Calculated properties

When the (116) facet of tetragonal TbY<sub>2</sub>Ni<sub>6</sub>B<sub>6</sub>C<sub>3</sub> (I4/mmm, tetragonal) (no spin) is calculated with r2SCAN, the E<sub>vac</sub> − E<sub>F</sub> is 4.00 eV. We ran r2SCAN on the (110) surface of Sc3Rh5B2 (P4/mbm) and found that its E<sub>vac</sub> − E<sub>F</sub> is 3.50 eV.